HfRuFeAl (F-43m) by optB86b-vdW (remark: without LO-TO splitting) -> highest-frequency Γ mode without LO–TO splitting 302 cm⁻¹
thiophosphoryl trifluoride (Pmn2_1), P = 1 GPa by rVV10 (remark: without LO-TO splitting) -> highest-frequency Γ mode without LO–TO splitting 893 cm⁻¹
CdInAsS (R3m) by r²SCAN (remark: without LO-TO splitting) -> highest-frequency Γ mode without LO–TO splitting 273 cm⁻¹
ordered Ga0.4Al0.6P0.8As0.2 (Imm2), biaxially strained by -1.2% in the (010) plane by GGA-PBEsol (remark: without LO-TO splitting) -> highest-frequency Γ mode without LO–TO splitting 462 cm⁻¹